Formula; Space group; System; Functional; Remark; Surface energy γ [J m-2]
Pd8AuIn2; C2/m; (001) facet, 12.1 Å thick layer; HSE06; doubtful: it includes the strain energy of another functional's geometry; 1.41
Zr4CoPd; P4/mcc; (101) facet, 4.1 Å thick layer; r²SCAN; -; 1.77
Mg5Cu; P-62m; (10-10) facet, 13.8 Å thick layer; rVV10; doubtful: it includes the strain energy of another functional's geometry; 0.89
ZrCuGa; P-6m2; (11-20) surface, 4.1 Å film; PBEsol; -; 1.92
LaHfGe3; P6_3/mmc; (11-20) facet, 6.4 Å thick layer; HSE06; doubtful: it includes the strain energy of another functional's geometry; 1.34
HfTiSi4; Pmma; (100) facet, 9.0 Å thick layer; HSE06; doubtful: it includes the strain energy of another functional's geometry; 1.66
Co2Ag2Cu; R3m; (11-20) facet, 5.3 Å thick layer; r²SCAN; -; 1.32
MgZrSb2; P-3m1; (10-10) facet, 14.1 Å thick layer; PBEsol; -; 0.86
TaW2Mo; Fm-3m; (110) facet, 6.7 Å thick layer; HSE03+SOC; doubtful: it includes the strain energy of another functional's geometry; 3.49
MgY4Te5; I4/m; (001) facet, 9.1 Å thick layer; r²SCAN; -; 0.43
Ni5Ga6; Immm; (001) surface, 5.9 Å film; r²SCAN; -; 1.28
Hf2Pt2InSb; I-42d; (110) facet, 4.5 Å thick layer; HSEsol; doubtful: it includes the strain energy of another functional's geometry; 1.88
BaAuIn3; I4mm; (100) facet, 4.7 Å thick layer; HSE06; doubtful: it includes the strain energy of another functional's geometry; 0.68
Ti2Te; I4/mmm; (100) facet, 8.7 Å thick layer; HISS; doubtful: it includes the strain energy of another functional's geometry; 1.43
TaAlSi; P3_212; (0001) facet, 6.7 Å thick layer; MS-B86bl; -; 2.11
Zr6AlO; R-3; (11-20) facet, 8.4 Å thick layer; HISS; doubtful: it includes the strain energy of another functional's geometry; 2.17